Calculated properties

| Formula | Symmetry | System | Theory | Result | experiment |
|---|---|---|---|---|---|
| orthorhombic zirconium | Cmcm | - | r2SCAN | theoretical Eg 0.00 eV | Zr (hexagonal, P63/mmc): band gap 0 eV (a metal, no gap) |
| triclinic SrCu15ZnGa8Al7Te32(1-10) surface | P1 | - | r2SCAN | surface formation energy 0.34 J m⁻² | - |
| rhombohedral NaSiO(OH)3 | R-3 | - | HSE06 | theoretical Eg (direct) 7.27 eV | - |
| rock-salt lead monoselenide(110) surface | - | - | r2SCAN | surface formation energy 0.31 J m⁻² | - |
| orthorhombic Ti2Si | Fddd | - | r2SCAN | bulk modulus B0 144 GPa | - |
| BeSnAs2 | Pna21 | - | r2SCAN | magnetic moment 0.00 μB per atom | - |
| cubic Cs2RbLuH6 | Fm-3m | - | r2SCAN | volume per atom 22.7 Å³/atom | - |
| Co3Ni2Pt4 | C2/m | - | r2SCAN | bulk modulus B0 224 GPa | - |
| rhombohedral Ba7Bi7O18 | R-3 | - | r2SCAN+U | calculated density 7.56 g/cm3 | - |
| tetragonal Ti2Re2Rh2AlSi2 | I4/mmm | - | r2SCAN | magnetic moment 0.00 μB per atom | - |
| tetragonal LiAgCdSiS4 | I-4 | element: Ag | r2SCAN, initial state alone | site-averaged Ag 3d5/2 BE (initial-state approximation) 366.16 eV; range of initial-state Ag 3d5/2 binding energies across sites 0.00 eV | - |
| monoclinic Ge3SeS2 | C2/m | - | r2SCAN+rVV10 | heat of formation -0.26 eV/atom | - |